## Ba2FeNbO6 (barium iron niobium oxide) (P4/mmm, no. 123)
DFT (PBEsol) results
remark: not the ground state
density of states within about 0.4 eV of the Fermi level: 0.209 states/eV per atom
spin polarisation near the Fermi level: -35.48 %
largest spin moment on one atom: 3.294 μB

## fcc In(001) surface, slab thickness = 7.0 Å
PET-MAD-S 1.6 (machine-learned potential) results
surface energy: 0.37 J/m²
experiment: In (I4/mmm): mean surface energy = 0.63 J/m² (generally measured just below the melting point)

## B4 MgO(10-10) surface, slab thickness = 8.6 Å
r2SCAN meta-GGA results
electron affinity: 2.18 eV
experiment: MgO (Fm-3m): electron affinity = 0.85 eV

## BaNiS2 (P4/nmm), (100) surface, 4.3 Å film
rSCAN results
remark: doubtful
density of states within about 0.2 eV of the Fermi level: 0.803 states/eV per atom

## ZrSnS4 (zirconium tin sulfide) (P-3m1, no. 164), substitutional Cl impurity at the S site (site 2 of 4), 1 out of 24
optB88-vdW results
remark: doubtful
net spin moment of the cell: 0.001 μB
largest spin moment on one atom: 0.000 μB

## Ga2PAs(11-20) surface (P3m1, no. 156), slab thickness = 3.9 Å
PBE+D3(BJ) results
remark: doubtful: it includes the strain energy of another functional's geometry
surface energy: 0.74 J/m²

## CdBiO2Cl (P21/m), sheet, 2 layers
HSE06@PBE results
ionization energy: 7.93 eV

## CoNiTi2O6 (cobalt nickel titanium oxide) (R3, no. 146)
DFT (PBEsol) results
remark: not the ground state
density: 5.201 g/cm³
mean distance to the nearest neighbour: 1.902 Å
lattice constant a: 5.008 Å
lattice constant c: 13.64 Å
mean distance from Co to its 6 nearest neighbours: 2.058 Å
mean distance from Ni to its 6 nearest neighbours: 2.041 Å